crystal, space group, system, functional, log₁₀ of the hole density p (cm⁻³) at 300 K, log₁₀(NA/cm⁻³) for all dissolved acceptor atoms, Fermi level relative to the VBM at 300 K [eV]
Zn2OSe, I-42d, "put: acceptor, on: cation, density: saturated, kelvin: 300, level: hse06", "the equilibrium of acceptors and holes (r2SCAN, with HSE06's dopant levels and band edges)", 6.8, 19.1, 0.81